According to r²SCAN+D3(BJ), a Pt-on-Ga substitution (Pt_Ga) in 2H β-GaSe (1/16 substitution) (remark: doubtful: it includes the strain energy of another functional's geometry) has a ΔE_sub of 2.09 eV. At the r²SCAN level, a Mn-on-Fe substitution (Mn_Fe) in Ba₂FeO₆Ta (Fm3̄m, No. 225) (1/4 substitution) (remark: not the ground state) shows a total magnetization of the cell of 18.93 μB and a largest on-site spin moment of 4.087 μB. At the r²SCAN level, an Au₅Ta(101̄0) slab (P6̄2m, No. 189) (thickness t = 8.5 Å) shows a nearest-neighbor distance averaged over all atoms of 2.731 Å, a film thickness t from the outermost nuclear positions of 7.064 Å and a min. internuclear distance of 2.697 Å. As measured, GaP0.75As0.25 (alloy, F-43m) has a band gap of 2.12 eV (300 K, indirect, single-crystal epitaxial film, optical measurement). According to HSE06, neutral O at an interstitial site (Oᵢ) in AsGa₄P₃ (Cc, No. 9) (32-site supercell) has a calculated widest gap in the density of states around EF of 1.854 eV and a calculated HOMO-LUMO energy gap ΔEHL of 1.854 eV.